Task: estimate the optB88-vdW result for the neutral Pd vacancy (V(Pd)) in PtPdSi (space group P4/nmm) (24-atom simulation cell, with respect to the elemental phases) (remark: doubtful: it includes the strain energy of another functional's geometry).
Answer: defect formation energy 1.23 eV

Q: What does HSE06 hybrid DFT give for the (010) surface of In4PAs3 (space group Cm) (10.7 Å film)?
A: The conduction band minimum below the vacuum level is 3.95 eV.

Q: What does r2SCAN meta-GGA give for V2Al3 (space group P4132)?
A: The heat of formation is -0.18 eV atom⁻¹.

Task: estimate the DFT-LDA result for the (100) surface of Cu4Zn4Al (space group I4/mmm) (7.8 Å film).
Answer: workfunction 4.50 eV

Q: What does HSE06 hybrid DFT give for TaIrCu4 (space group F-43m)?
A: The calculated band-gap energy is 0.00 eV.

Q: What does HSE06 hybrid DFT give for Cl incorporated on the I sublattice (Cl(I)) (5-fold site) in Cs3LaI6 (space group P42/m) (sublattice concentration 1/24)?
A: The ΔE_sub is -0.83 eV.

Task: estimate the r2SCAN+SOC result for the neutral Sc self-interstitial (Sc(i)) in MgSc14Hf (space group P4/mmm) (32-atom simulation cell, with respect to the elemental phases) (remark: doubtful: it includes the strain energy of another functional's geometry).
Answer: defect formation energy 1.96 eV

Q: What does r2SCAN meta-GGA give for Sb incorporated on the S sublattice (Sb(S)) (site 3 of 7) in Cd4HgZn2S7 (space group Cm) (sublattice concentration 1/21)?
A: The total spin magnetic moment of the cell is 1 μ_B and the maximum site-projected spin moment is 0.269 μ_B.

Q: What does r2SCAN+SOC give for a TaWMoSi6(110) slab (space group I4mm) (4.5 Å thick film)?
A: The workfunction is 4.43 eV.

Q: What does r2SCAN meta-GGA give for Si substituting for B in a sheet of BSe (1 in 32)?
A: The ΔE_sub is 2.43 eV.

Task: estimate the HSEsol result for neutral antisite Ti on the Rh sublattice (Ti(Rh)) in TiRhP (space group P31m) (calculated in a cell of 27 atoms).
Answer: DOS near EF (about ±0.4 eV) 0.442 states/eV per atom

Q: What does HSE06+D3(BJ) give for a neutral N-on-Ag antisite in AgCN4H4 (space group P-1) (40-atom cell, from the pure elements) (remark: doubtful: it includes the strain energy of another functional's geometry)?
A: The defect formation energy is 3.74 eV.

Task: estimate the DFT-LDA result for marcasite-type RuN2.
Answer: DOS near EF (about ±0.2 eV) 0.463 states/eV per atom

Task: estimate the r2SCAN meta-GGA result for a Ni3Sn(100) slab (space group I4/mmm) (7.5 Å thick film).
Answer: workfunction 4.66 eV

Q: What does r2SCAN+D3(BJ) give for the neutral Nb vacancy (V(Nb)) in Hf3TiNbN5 (space group R3m) (calculated in a cell of 40 atoms)?
A: The DOS near EF (about ±0.4 eV) is 0.324 states/eV per atom.

Q: What does MACE-MPA-0 (machine-learned potential) give for Pd4Cd3Ag2 (space group Immm)?
A: The GH is 32.42 GPa, the VRH Young's modulus is 87.69 GPa, the maximum zone-centre phonon frequency ω_max of the modelled cell is 149.4 cm⁻¹, the Pd4Ag5–Pd4Cd5 mixing energy (I4/mmm endmembers as reference) is -41.14 meV per atom, the Poisson's ratio from the Hill-averaged bulk and shear moduli is 0.352 and the longitudinal wave speed cL in a polycrystal is 3.705 km s⁻¹.

Task: estimate the rVV10 result for the neutral In vacancy (V(In)) (site 7 of 7) in In7GaSe8 (space group P3m1) (48-atom simulation cell, with respect to the elemental phases).
Answer: defect formation energy 2.26 eV

Task: estimate the HISS result for Ta5Nb2Ni6 (space group R-3m).
Answer: calculated band-gap energy 0.00 eV

Q: What does DFT-LDA give for Sb substituting for Mg (site 3 of 3) in Mg3Zn5O8 (space group R3m) (1 in 9) (remark: doubtful: it includes the strain energy of another functional's geometry)?
A: The ΔE_sub is 5.91 eV.

Q: What does HSE06 hybrid DFT give for Au incorporated on the Ru sublattice (Au(Ru)) (site 8 of 9) in Ru9Ir7 (space group P3m1) (Au doping level: 11.1%)?
A: The DOS near EF (about ±0.4 eV) is 0.694 states/eV per atom.

Q: What does PBEsol+DMFT give for the (110) surface of MgZrPd2 (space group Fm-3m) (4.6 Å film)?
A: The calculated band-gap energy is 0.00 eV.

Q: What does HSE06 hybrid DFT give for a LaIr(10-10) slab (space group P63/mmc) (15.4 Å thick film)?
A: The DOS near EF (about ±0.2 eV) is 0.381 states/eV per atom.

Task: estimate the HSE06 hybrid DFT result for IrInO4 (space group P21/c) (remark: doubtful).
Answer: calculated band-gap energy 0.34 eV

Task: estimate the r2SCAN+D3(BJ)-ATM result for a K3InBr4(100) slab (space group I4/mmm) (9.8 Å thick film).
Answer: E_vac − E_VBM 4.67 eV